Computed values

Compound, Space group, Case, Theory, Remark, Result
monoclinic HfO2, -, "Ru in an interstitial position, μ_tot(q = 0) = 0 μB, μ_tot(q = -1) = 1 μB, q = 0 in a metastable atomic configuration", r2SCAN, "a lower electronic state was found; one charge is never the lowest (negative U); from an extrapolated curve; such barriers missed their lab check, and real ones can be far lower", "classical e⁻ capture barrier (CCD curve crossing, q_initial = 0) 0.04 eV; Marcus-theory energy barrier to electron capture, initial charge 0 0.03 eV"
4H-SiC, P63mc, "P on Si's site next to interstitial H, on the hexagonal site of Si, net spin 1 μB at charge +1 and 0 μB at charge 0, in a metastable form at charge 0", DD-r2SCAN, "one charge is never the lowest (negative U); from an extrapolated curve; such barriers missed their lab check, and real ones can be far lower", "classical e⁻ capture barrier (CCD curve crossing, q_initial = +1) 1.42 eV"
low quartz (SiO2), -, "Ga-for-Si substitution, μ_tot(q = +1) = 2 μB, μ_tot(q = 0) = 1 μB, q = 0 in a metastable atomic configuration", r2SCAN, "one charge would lose its carrier to a band; such barriers missed their lab check, and real ones can be far lower", "classical barrier for hole capture at charge state 0 (configuration-coordinate diagram) 0.21 eV; non-radiative hole-capture barrier by Marcus theory, starting from charge state 0 0.21 eV"
beta-Si3N4, P63/m, "interstitial C, net spin 1 μB at charge -3 and 0 μB at charge -4, in a metastable form at charge -3", r2SCAN, "one charge is never the lowest (negative U); the same atoms are lower as another defect; an unsure charge correction; such barriers missed their lab check, and real ones can be far lower", "classical e⁻ capture barrier (CCD curve crossing, q_initial = -3) 0.00 eV; Marcus-theory energy barrier to electron capture, initial charge -3 0.01 eV; non-radiative hole-capture barrier by Marcus theory, starting from charge state -4 0.88 eV"
Si-I, -, "substitutional Sc dopant, μ_tot(q = +1) = 0 μB, μ_tot(q = 0) = 1 μB, q = +1 in a metastable atomic configuration", HSE06, "a lower electronic state was found; one charge would lose its carrier to a band; one vibration describes it poorly; such barriers missed their lab check, and real ones can be far lower", "classical barrier for hole capture at charge state 0 (configuration-coordinate diagram) 0.11 eV; non-radiative hole-capture barrier by Marcus theory, starting from charge state 0 0.08 eV"